1. Rh<sub>2</sub>Sn/InGaP<sub>2</sub>(001) interface: r²SCAN interfacial energy γ 0.24 J/m^2
2. Pm-3n Mo<sub>3</sub>Si(110) on top of Pnma P<sub>2</sub>O<sub>5</sub>(100): r2SCAN+rVV10 shortest nearest-neighbor distance across the interface 2.14 angstrom, interface dipole potential -2.81 eV
3. P4/nmm HfSiS(001) on top of Fd-3m ZnAl<sub>2</sub>S<sub>4</sub>(100): r2SCAN+rVV10 shortest nearest-neighbor distance across the interface 2.42 angstrom, interface dipole potential -0.34 eV
4. I-42d CuAlTe<sub>2</sub>(110)/P4<sub>2</sub>/mnm GeO<sub>2</sub>(100) heterostructure: r2SCAN+rVV10 with HSE06 band edges valence band offset of CuAlTe<sub>2</sub> with respect to GeO<sub>2</sub> 3.36 eV, conduction band offset of CuAlTe<sub>2</sub> with respect to GeO<sub>2</sub> 1.72 eV
5. Pm-3m HoHg(110) on top of Pm-3m CsHgF<sub>3</sub>(110): r2SCAN+rVV10 shortest nearest-neighbor distance across the interface 2.02 angstrom, interface dipole potential -1.57 eV
6. PbZr0.25Ge0.75O3/K0.5Na0.5TaO3 on K0.5Na0.5TaO3(001): a dielectric-dependent hybrid+SOC (remark: this method failed a lab check: barrier for electrons) conduction band offset of K<sub>0.5</sub>Na<sub>0.5</sub>TaO<sub>3</sub> with respect to PbZr<sub>0.25</sub>Ge<sub>0.75</sub>O<sub>3</sub> -0.142 eV
7. Fd-3m HfW<sub>2</sub>(100) on top of Fm-3m MgS(100): r2SCAN+rVV10 (remark: this method failed a lab check: work of separation) ideal work of separation (W<sub>sep</sub>) 2.26 J/m^2
8. HfO<sub>1.71</sub>N<sub>0.19</sub> on top of GaSb: r²SCAN (remark: a learned potential made the glass; this method failed its lab check) density of the dielectric 9.211 g/cc, optical permittivity of the dielectric 4.431
9. P4mm BaTiO<sub>3</sub>(100)/P4<sub>2</sub>/mnm MgF<sub>2</sub>(100) heterostructure: r2SCAN+rVV10 with HSE06 band edges valence band offset of BaTiO<sub>3</sub> with respect to MgF<sub>2</sub> 3.35 eV, conduction band offset of BaTiO<sub>3</sub> with respect to MgF<sub>2</sub> -3.00 eV
10. Pnma PdSi(111) on P-3m1 La2O3(0001): r2SCAN+rVV10 (remark: this method failed a lab check: work of separation) ideal work of separation (W<sub>sep</sub>) 1.57 J/m^2
11. Tl(0001)–Ti<sub>2</sub>N(101) interface: r2SCAN+rVV10 separation work 1.92 J/m^2, adhesion energy W<sub>ad</sub> (capped at twice the metal's surface energy) 0.94 J/m^2, θ<sub>c</sub> 0 °, separation between the metal and substrate slabs 2.09 angstrom
12. Pnma CsPbBr<sub>3</sub>(010) on top of C2/m Al<sub>2</sub>O<sub>3</sub>(100): r2SCAN+rVV10 ideal work of separation (W<sub>sep</sub>) 0.42 J/m^2, shortest nearest-neighbor distance across the interface 2.78 angstrom, interface dipole potential 0.71 eV
13. Pt(110)/β-Ga<sub>2</sub>O<sub>3</sub>(100) interface with Sn on the Ga site, 2D concentration of 0.94×10¹⁴ atoms per cm²: r²SCAN (remark: an idealized interface; this method failed its lab check on Si and Ge) ΔΦ<sub>Bn</sub> (doped − undoped) -0.09 eV
14. I-42m Zr<sub>3</sub>GeO<sub>8</sub>(001) on top of Fm-3m NbN(100): r2SCAN+rVV10 (remark: carriers leaked into the film; this method missed its lab check) out-of-plane static dielectric constant of the film 15.8
15. MgEr/Si(110) interface: r²SCAN interfacial energy γ -0.78 J/m^2
16. P4<sub>2</sub>/mnm SnO<sub>2</sub>(100) contacted by P4/mbm Hf<sub>3</sub>Ge<sub>2</sub>(100): r2SCAN+rVV10 with HSE06 band edges (remark: this method failed a lab check: a barrier's change between two metals on one substrate) Φ<sub>Bn</sub> -0.43 eV, Φ<sub>Bp</sub> 3.28 eV
17. Ag(001) on Pd2Si(11−21) (Fe2P structure): r2SCAN+rVV10 separation work 2.34 J/m^2, adhesion energy W<sub>ad</sub> (capped at twice the metal's surface energy) 2.34 J/m^2, θ<sub>c</sub> 36 °, separation between the metal and substrate slabs 1.95 angstrom
18. Hf<sub>0.6</sub>La<sub>0.4</sub>O<sub>1.54</sub>N<sub>0.17</sub> on top of GaN: r2SCAN with hybrid band edges (remark: a learned potential made the glass; this method failed a lab check: barrier for electrons) conduction band offset of Hf<sub>0.6</sub>La<sub>0.4</sub>O<sub>1.54</sub>N<sub>0.17</sub> with respect to GaN 1.654 eV
19. P212121 Ag2SiO3(011) on Fm-3m PbSe(110): r2SCAN+rVV10 with HSE06 band edges valence band offset of Ag<sub>2</sub>SiO<sub>3</sub> with respect to PbSe -1.38 eV
20. YSe/c-BN(110) interface: r²SCAN interfacial energy γ 2.88 J/m^2
21. Pd(111)–LiF(110) interface: r2SCAN+rVV10 separation between the metal and substrate slabs 2.46 angstrom
22. largely disordered Pb<sub>3</sub>Ni on top of ZrO<sub>2</sub>: r2SCAN with HSE06 band edges (remark: a learned potential made the glass; doubtful) Φ<sub>Bp</sub> 3.882 eV
23. I-42d CaGeN<sub>2</sub>(110) contacted by I4/mmm ZrH<sub>2</sub>(101): r2SCAN+rVV10 with HSE06 band edges (remark: this method failed a lab check: a barrier's change between two metals on one substrate) Φ<sub>Bn</sub> 2.07 eV, Φ<sub>Bp</sub> 1.94 eV
24. Fm-3m NdTe(100) on P-43m Cu3VS4(110): r2SCAN+rVV10 shortest nearest-neighbor distance across the interface 2.53 angstrom, interface dipole potential -0.75 eV
25. TiRh<sub>3</sub>/AlGaN<sub>2</sub>(0001) interface: r2SCAN with HSE06 band edges (remark: this method failed its lab check) Φ<sub>Bn</sub> 2.31 eV, Φ<sub>Bp</sub> 1.87 eV
26. Pm-3m CoAl(111) on top of P-3m1 SrMg<sub>2</sub>Bi<sub>2</sub>(0001): r2SCAN+rVV10 (remark: this method failed a lab check: work of separation) ideal work of separation (W<sub>sep</sub>) 2.53 J/m^2
27. PtSeTe/HfSeS bilayer: r2SCAN+rVV10 with HSE06 band edges (remark: unreliable, as it has next to no gap; this method failed a lab check: barrier for holes) valence band offset of HfSeS with respect to PtSeTe -1.200 eV
28. PtGa<sub>2</sub>/SiGe(100) interface: r²SCAN interfacial energy γ 0.69 J/m^2
29. Fm-3m CaF<sub>2</sub>(110) on top of Im-3m W(110): r2SCAN+rVV10 (remark: this method missed its lab check) out-of-plane electronic dielectric constant of the film 2.21
30. F-43m BAs(110)/F-43m CdSe(110) heterostructure: r2SCAN+rVV10 with HSE06 band edges valence band offset of BAs with respect to CdSe 0.95 eV, conduction band offset of BAs with respect to CdSe 1.31 eV
31. ZnS<sub>1−x</sub>Te<sub>x</sub> (x = 0.5)/MgS, pseudomorphic on GaAs(001): HSE06+SOC conduction band offset of MgS with respect to ZnS<sub>0.5</sub>Te<sub>0.5</sub> 0.186 eV, valence band offset of ZnS<sub>0.5</sub>Te<sub>0.5</sub> with respect to MgS 2.194 eV, calculated E<sub>g</sub>(ZnS<sub>0.5</sub>Te<sub>0.5</sub>) 2.154 eV, calculated E<sub>g</sub>(MgS) 4.534 eV
32. I4/mcm V<sub>5</sub>Si<sub>3</sub>(110) on top of P-4m2 InGaAs<sub>2</sub>(100) [zincblende (110)]: r2SCAN+rVV10 shortest nearest-neighbor distance across the interface 2.42 angstrom, interface dipole potential -0.48 eV